{"formula": "Ba3ZnNb2O9 (barium zinc niobium oxide)", "sg": "P-3m1", "xc": "r2SCAN", "size of the Nb NMR quadrupolar coupling CQ [MHz]": 6.89, "highest-frequency Nb NQR line [MHz]": 1.15}
{"formula": "Sn3InNi4Ca2", "sg": "P-4m2", "xc": "r2SCAN", "size of the In NMR quadrupolar coupling CQ [MHz]": 46.8, "highest-frequency In NQR line [MHz]": 7.79}
{"formula": "CrTaP4", "sg": "Cm", "xc": "r2SCAN", "size of the Cr NMR quadrupolar coupling CQ [MHz]": 11.4, "highest-frequency Cr NQR line [MHz]": 5.80}
{"formula": "ZnAu3Ti", "sg": "C2/m", "xc": "r2SCAN", "size of the Zn NMR quadrupolar coupling CQ [MHz]": 5.91, "highest-frequency Zn NQR line [MHz]": 1.75}
{"formula": "La6SbSe3S2", "sg": "C2/m", "xc": "r2SCAN+rVV10", "size of the S NMR quadrupolar coupling CQ [MHz]": 1.05, "highest-frequency S NQR line [MHz]": 0.532}
{"formula": "Hf2Cr3Si", "sg": "P63/mmc", "xc": "r2SCAN", "size of the Cr NMR quadrupolar coupling CQ [MHz]": 17.0, "highest-frequency Cr NQR line [MHz]": 9.14, "Vzz at the Si nucleus [×10²¹ V/m²]": -2.55, "electric field gradient asymmetry η at the silicon nucleus": 0.01}
{"formula": "Ni2PaThAs2", "sg": "P-3m1", "xc": "r2SCAN", "size of the Ni NMR quadrupolar coupling CQ [MHz]": 1.17, "highest-frequency Ni NQR line [MHz]": 0.583, "Vzz at the As nucleus [×10²¹ V/m²]": -2.75, "electric field gradient asymmetry η at the arsenic nucleus": 0.00, "size of the As NMR quadrupolar coupling CQ [MHz]": 20.7, "highest-frequency As NQR line [MHz]": 10.3}
{"formula": "Pt5Mg2Li", "sg": "I4/mmm", "xc": "r2SCAN", "size of the Mg NMR quadrupolar coupling CQ [MHz]": 5.84, "highest-frequency Mg NQR line [MHz]": 1.74}
{"formula": "NaMgInBr6", "sg": "P-31c", "xc": "r2SCAN+rVV10", "size of the Mg NMR quadrupolar coupling CQ [MHz]": 0.157, "highest-frequency Mg NQR line [MHz]": 0.047, "Vzz at the In nucleus [×10²¹ V/m²]": 0.28, "electric field gradient asymmetry η at the indium nucleus": 0.00, "size of the In NMR quadrupolar coupling CQ [MHz]": 5.25, "highest-frequency In NQR line [MHz]": 0.875}
{"formula": "Bi2LaO4I", "sg": "P4/mmm", "xc": "r2SCAN", "size of the Bi NMR quadrupolar coupling CQ [MHz]": 161, "highest-frequency Bi NQR line [MHz]": 26.8, "Vzz at the O nucleus [×10²¹ V/m²]": 7.92, "electric field gradient asymmetry η at the oxygen nucleus": 0.78, "size of the O NMR quadrupolar coupling CQ [MHz]": 4.90, "highest-frequency O NQR line [MHz]": 1.34}
{"formula": "CoMoNb6", "sg": "I4/mmm", "xc": "r2SCAN", "size of the Co NMR quadrupolar coupling CQ [MHz]": 8.23, "highest-frequency Co NQR line [MHz]": 1.76}
{"formula": "CsBaB3H12", "sg": "P2_12_12", "xc": "r2SCAN", "size of the Ba NMR quadrupolar coupling CQ [MHz]": 9.92, "highest-frequency Ba NQR line [MHz]": 5.43}
{"formula": "AlCoY3", "sg": "C2/m", "xc": "r2SCAN", "size of the Al NMR quadrupolar coupling CQ [MHz]": 3.63, "highest-frequency Al NQR line [MHz]": 0.996}
{"formula": "MoVBaO6", "sg": "C2", "xc": "r2SCAN+U", "size of the V NMR quadrupolar coupling CQ [MHz]": 5.37, "highest-frequency V NQR line [MHz]": 1.10, "Vzz at the Mo nucleus [×10²¹ V/m²]": -11.0, "electric field gradient asymmetry η at the molybdenum nucleus": 0.16, "size of the Mo NMR quadrupolar coupling CQ [MHz]": 5.83, "highest-frequency Mo NQR line [MHz]": 1.74}
{"formula": "ZnCa2F8", "sg": "P-1", "xc": "r2SCAN", "size of the Zn NMR quadrupolar coupling CQ [MHz]": 16.0, "highest-frequency Zn NQR line [MHz]": 4.33}
{"formula": "LaNiPdSn2", "sg": "P4/nmm", "xc": "r2SCAN", "size of the Pd NMR quadrupolar coupling CQ [MHz]": 22.6, "highest-frequency Pd NQR line [MHz]": 6.77}
{"formula": "RbMgVCl6", "sg": "C2", "xc": "r2SCAN+U+rVV10", "size of the Mg NMR quadrupolar coupling CQ [MHz]": 0.811, "highest-frequency Mg NQR line [MHz]": 0.226, "Vzz at the V nucleus [×10²¹ V/m²]": 7.06, "electric field gradient asymmetry η at the vanadium nucleus": 0.61, "size of the V NMR quadrupolar coupling CQ [MHz]": 8.87, "highest-frequency V NQR line [MHz]": 1.83}
{"formula": "CrSO4", "sg": "Cmcm", "xc": "r2SCAN+U", "size of the S NMR quadrupolar coupling CQ [MHz]": 1.32, "highest-frequency S NQR line [MHz]": 0.678}
{"formula": "Pt2PdZr", "sg": "P4/mmm", "xc": "r2SCAN", "size of the Pd NMR quadrupolar coupling CQ [MHz]": 109, "highest-frequency Pd NQR line [MHz]": 32.7}
{"formula": "NiAsSe", "sg": "P2_13", "xc": "r2SCAN", "size of the As NMR quadrupolar coupling CQ [MHz]": 142, "highest-frequency As NQR line [MHz]": 71.1, "Vzz at the Se nucleus [×10²¹ V/m²]": 11.7, "electric field gradient asymmetry η at the selenium nucleus": 0.00}
{"formula": "RuCuSrO6", "sg": "C2", "xc": "r2SCAN+U", "size of the Cu NMR quadrupolar coupling CQ [MHz]": 77.6, "highest-frequency Cu NQR line [MHz]": 39.1, "Vzz at the Ru nucleus [×10²¹ V/m²]": -2.86, "electric field gradient asymmetry η at the ruthenium nucleus": 0.41, "size of the Ru NMR quadrupolar coupling CQ [MHz]": 31.8, "highest-frequency Ru NQR line [MHz]": 9.25}
{"formula": "CrS2H", "sg": "Pnma", "xc": "r2SCAN", "size of the H NMR quadrupolar coupling CQ [MHz]": 0.118, "highest-frequency H NQR line [MHz]": 0.089}
{"formula": "Zn2Pt3Ta", "sg": "P4/mmm", "xc": "r2SCAN", "size of the Zn NMR quadrupolar coupling CQ [MHz]": 3.30, "highest-frequency Zn NQR line [MHz]": 0.991}
{"formula": "La2Pd5Ge", "sg": "I4mm", "xc": "r2SCAN", "size of the Ge NMR quadrupolar coupling CQ [MHz]": 23.0, "highest-frequency Ge NQR line [MHz]": 3.83}